| Crystal | Symmetry | System | Functional | Result |
|---|---|---|---|---|
| Pd15Cu4In | #123 | - | DFT (r2SCAN) | CIE 1976 lightness 85; a* 0.00; yellowness (b*) 3; chroma in the CIE L*a*b* colour space 3 |
| SrMgCu2 | #194 | - | DFT (r2SCAN) | compression modulus 42 GPa |
| Ca3Ni4Si4N3 | #139 | - | DFT (r2SCAN) | ε″ (interband, 3 eV) 6.5; ε″ (interband, 5 eV) 6.5 |
| Li2(NH3BH3)(BH4)2 | Pnma | - | DFT (r2SCAN) | formation energy -0.3 eV/atom |
| Ca3Fe2O6 | I4/mmm | - | r2SCAN+U | formation energy -2.6 eV/atom |
| CoIr | #62 | - | DFT (r2SCAN) | μ_Co 1.92 μ_B; μ_Ir 0.31 μ_B |
| LaZr4S8 | #166 | - | DFT (r2SCAN) | plasma frequency ωp 3.09 eV; rms band velocity at the Fermi level 5.52 ×10⁵ m/s; ρλ 28.6 ×10⁻¹⁶ Ω m²; plasma frequency along the direction where it is lowest 1.14 eV; ωp,max 3.70 eV; electrical resistivity times electron mean free path (ρ·λ) for transport along the best axis 20.0 ×10⁻¹⁶ Ω m² |
| CsAg2ZrCl8 | #2 | - | r2SCAN+rVV10 | per-atom electron population of the occupied Cs(5p) states 6.0; EF-referenced center of mass of the occupied Cs 5p partial DOS -6.64 eV; per-atom electron population of the occupied Ag(4d) states 9.7; EF-referenced center of mass of the occupied Ag 4d partial DOS -2.43 eV; per-atom electron population of the occupied Zr(4d) states 2.4; per-atom electron population of the occupied Cl(3p) states 5.5 |
| Ba2Pd5P4 | #69 | - | DFT (r2SCAN) | ε″ (interband, 0.5 eV) 51; ε″ (interband, 0.75 eV) 28; ε″ (interband, 1 eV) 26; ε″ (interband, 1.25 eV) 17; ε″ (interband, 1.5 eV) 14; ε″ (interband, 2 eV) 11 |
| YbFeNiGe2 | #119 | - | DFT (r2SCAN) | electric field gradient Vzz at Ge 7.78 ×10²¹ V/m²; Ge quadrupolar asymmetry parameter ηQ 0.76; abs(CQ) for Ge 36.9 MHz; maximum germanium nuclear quadrupole resonance (NQR) frequency 5.85 MHz |
| Cs4LiNp3O12 | #71 | - | DFT (r2SCAN) | formation energy -2.6 eV/atom |
| C10H9Mo2N3O8 | #2 | - | r2SCAN with spin–orbit coupling | r2SCAN Eg w/ SOC 2.76 eV |
| RbNaLi6Si2O8 | C2/m | - | DFT (r2SCAN) | mean Rb Bader volume 22.0 Å³; mean Na Bader volume 8.0 Å³; mean Li Bader volume 3.0 Å³; mean Si Bader volume 2.8 Å³; mean O Bader volume 17.2 Å³ |
| Pt4GaGe | P4/mmm | - | DFT (r2SCAN) | ε″ (interband, 3 eV) 12; ε″ (interband, 5 eV) 7.7 |
| Cs2Au2P2S6 | C2/m | - | r2SCAN+rVV10 | electric field gradient Vzz at Cs 4.81 ×10²¹ V/m²; Cs quadrupolar asymmetry parameter ηQ 0.72; abs(CQ) for Cs 0.399 MHz; maximum cesium nuclear quadrupole resonance (NQR) frequency 0.081 MHz; electric field gradient Vzz at P -2.15 ×10²¹ V/m²; P quadrupolar asymmetry parameter ηQ 0.42 |
| GaCrF5 | #71 | - | hybrid DFT (HSE06) | calculated Eg (direct) 3.66 eV |
| ZnBeS2 | P3m1 | - | DFT (r2SCAN) | compression modulus 85 GPa |
| PuHfF7 | P21 | - | DFT (r2SCAN) | Js 0.39 T |
| Sc2TiRu2 | Cmmm | - | DFT (r2SCAN) | CIE 1976 lightness 77; a* 0.00; yellowness (b*) 2; chroma in the CIE L*a*b* colour space 2 |
| HfRh5Zn2 | #139 | - | DFT (r2SCAN) | ρλ along the worst axis 16.5 ×10⁻¹⁶ Ω m² |
| Sc6Ge2SbTe3 | #12 | - | DFT (r2SCAN) | electric field gradient Vzz at Ge -0.77 ×10²¹ V/m²; Ge quadrupolar asymmetry parameter ηQ 0.88; abs(CQ) for Ge 3.64 MHz; maximum germanium nuclear quadrupole resonance (NQR) frequency 0.566 MHz; electric field gradient Vzz at Sb 1.17 ×10²¹ V/m²; Sb quadrupolar asymmetry parameter ηQ 0.33 |
| Hf3NbC4 | #166 | - | DFT (r2SCAN) | CIE 1976 lightness 70; a* 0.00; yellowness (b*) 1; chroma in the CIE L*a*b* colour space 1 |
| Ca3PtZn8 | #166 | - | DFT (r2SCAN) | real part of the dielectric constant at a wavelength of 633 nm -11; ε″(633 nm) 22 |
| LaRhGa3 | #63 | - | DFT (r2SCAN) | La 5d PDOS at EF (states/eV/La atom) 0.37; La 4f PDOS at EF (states/eV/La atom) 0.063; Rh 4d PDOS at EF (states/eV/Rh atom) 0.44; Ga 4s PDOS at EF (states/eV/Ga atom) 0.023; Ga 4p PDOS at EF (states/eV/Ga atom) 0.20 |
| ordered SnSe0.5S0.5 | #31 | Mössbauer signal from 119Sn nuclei | r2SCAN+rVV10 | mean isomer shift δ with respect to CaSnO3 or SnO2 3.28 mm/s |
| Rb4La3UTe8 | #166 | - | r2SCAN+rVV10 | effective mass of holes in the a–b plane 13 mₑ |
| SrNiIrAs2 | #119 | - | DFT (r2SCAN) | CIE 1976 lightness 69; a* 7; yellowness (b*) 6; chroma in the CIE L*a*b* colour space 9 |
| Zr3BTe | #63 | - | DFT (r2SCAN) | shear modulus G 74.4 GPa; E 186 GPa; Poisson ratio (ν) 0.25; calculated density 7.00 g/cm3; bulk modulus B 120 GPa; universal elastic anisotropy index 0.51 |
| Pb2TcBr8 | C2/m | - | r2SCAN+rVV10 | effective mass mn* for electrons 17° away from [10−1] 5.8 mₑ; me* along b 16 mₑ; effective mass mn* for electrons 8° away from [101] 16 mₑ |
| TaWTe4 | #31 | - | r2SCAN+rVV10 | Ta 5d PDOS at EF (states/eV/Ta atom) 0.59; W 5d PDOS at EF (states/eV/W atom) 0.57; Te 5s PDOS at EF (states/eV/Te atom) 0.011; Te 5p PDOS at EF (states/eV/Te atom) 0.25 |
| Ba2CrTiO6 | I4/mmm | - | r2SCAN+U | average QTAIM charge of Ba 1.57 e; average QTAIM charge of Cr 2.07 e; average QTAIM charge of Ti 2.34 e; average QTAIM charge of O -1.26 e |
| La5B2O2N4 | #12 | - | DFT (r2SCAN) | abs(CQ) for O 0.632 MHz; maximum oxygen nuclear quadrupole resonance (NQR) frequency 0.178 MHz |